DFT results

crystal & space group & system & theory & remark & result \\
\hline
non-crystalline In-Zn oxide of metal composition In:Zn = 1:2 & - & Zn atom (bonded to 4 O; 3.98 Å from the defect) at an O vacancy (charge +2; the missing O was bonded to 1 In and 3 Zn; nearest metals Zn at 2.0 Å, Zn at 2.1 Å, Zn at 2.5 Å, In at 2.8 Å and In at 2.9 Å) & HSE06 on r2SCAN geometries & such values missed their lab check; a learned potential made the glass; includes a lasting rearrangement of the glass & ⁶⁷Zn quadrupolar coupling constant C_Q 25.3 MHz \\
polar Pca2₁ phase of Hf₀.₅Zr₀.₅O₂ with 3.12 cat.% Sr and compensating vacancies on 1.56% of O sites & - & (001) film at -3% biaxial strain, one quasi-random Zr16Hf15SrO63 cell, uniform polarization reversal with the polar and spacer layers swapping roles & r2SCAN+rVV10 & - & anion switching displacement relative to the cations (mean) 0.579 Å; effective charge of an anion over its travel -2.07 e \\
4H-SiC & P6₃mc, hexagonal & magnesium on the silicon site, 4H polytype, charge +1, C3v symmetry, local vibrational mode: the 2nd highest of 3, mostly of atoms other than the defect's Mg, degenerate, in a phonon gap & HSE06 at r2SCAN's lattice & its lab check passed, but had no case like this & harm. freq. 649 cm⁻¹ \\
clean β-Si₃N₄(0001) surface & - & F atom (bonded to Si of the surface) of reacted BF3 (split into BF2 (on N and Si) and F (on Si)), coverage 0.67 per nm² & PBEsol ΔSCF on r2SCAN+rVV10 geometries & its lab check passed, but had no case like this; the surface is metastable, as it has a lower form; other products may be lower & binding energy Eb of the fluorine 1s level with respect to the vacuum level of the surface without adsorbates (calibrated to one measured line) 691.91 eV \\